Simulation summary

Crystal & Symmetry & Case & Method & Remark & Result \\
\hline
tetragonal ScSbTe(100) surface & I4/mmm & 4.1 Å thin film & HSE06 & - & calculated E_gap 1.3 eV \\
YSc6GaN8 & Pmm2 & neutral Sc vacancy (site 3 of 6), 32-atom cell, from the pure elements & r2SCAN+D3(BJ) & doubtful: it includes the strain energy of another functional's geometry & E_f 9.9 eV \\
TaGa2Al & I4/mmm & (100) surface, 15.2 Å film & LDA & doubtful: it includes the strain energy of another functional's geometry & surface energy σ 1.9 J m-2 \\
trigonal TaWSSe3 & P-3m1 & Sb_{Se} (site 2 of 3), 1 out of 18 & HSE06+D3(BJ) & - & energy of substitution 2.0 eV \\
tetragonal VIr2Co & P4/mmm & neutral v_{Ir}, calculated in a cell of 32 atoms & r2SCAN & - & density of states within about 0.4 eV of the Fermi energy 0.725 states/eV per atom \\
orthorhombic ordered Rb0.5Li0.5Br(100) surface & Immm & 4.3 Å thin film & HSE06 & - & calculated E_gap 5.5 eV \\
monoclinic ordered In0.5Ga0.5S(010) surface & P2_1/m & 7.3 Å thin film & HSE06 & - & IP 5.6 eV \\
cubic BAs & F-43m & Zn substituting for B, 1 in 16 & PBEsol & doubtful & energy of substitution 1.3 eV \\
cubic CePt4In & F-43m & - & r2SCAN & - & atomic volume 18 Å^3/atom \\
orthorhombic BaHfSe3(001) surface & Cmcm & 5.2 Å thin film & HSE06 & - & calculated direct band gap 2.291 eV \\
InGa2AsSb2 & Pm & Se substituting for As (next to 4 Ga), 1 in 4 & r2SCAN & - & cell parameter a 7.543 Å; b 4.376 Å; lattice parameter c 10.62 Å; ⟨d_NN⟩ (dopant site, 4-fold coordination) 2.635 Å; change in cell volume per atom 1.626 % \\
hexagonal Fe5Si3 & P6_3/mcm & Ir_{Si}, 1 out of 12 & r2SCAN & doubtful: the cells may differ in a second way, such as a distortion that only some of them made, so their differences needn't come from the stated change & density of states within about 0.4 eV of the Fermi energy 0.588 states/eV per atom; spin polarization near the Fermi level -49.30 %; cell spin magnetic moment 41.66 Bohr magnetons; highest spin moment of any atom 2.940 Bohr magnetons \\
tetragonal Ti2CuSn & P4/mmm & neutral Sn_{Ti}, 32-atom supercell, referenced to the pure elements & MACE-MPA-0 (machine-learned potential) & - & E_f 1.0 eV \\
hexagonal Mg2PdAl(0001) surface & P6_3/mmc & 12.9 Å thin film & PBEsol & doubtful & density of states within about 0.2 eV of the Fermi energy 0.349 states/eV per atom \\
A15 Ta3Au & - & Y_{Au}, 1 out of 8 & rev-vdW-DF2 & doubtful: it includes the strain energy of another functional's geometry & energy of substitution 2.3 eV \\
monoclinic In2AlAs3 & P2_1 & Fe_{Al}, 1 out of 4 & evGW0@r2SCAN & - & calculated maximum bandgap in the neighbourhood of the Fermi energy 1.027 eV; calculated occupied-unoccupied gap 1.027 eV \\